At the r2SCAN+rVV10 level, the ligand transfer F* + BCl3 → Cl* + BFCl2, which hands Cl to a top Zr atom (originally bonded to 6 F; already with 1 Cl in place of as many F) on ZrF4 (β polymorph), (100) surface (1.54 nm² slab cell) shows a length of the Cl–Zr bond formed in the reaction, in the product geometry of 2.33 Å.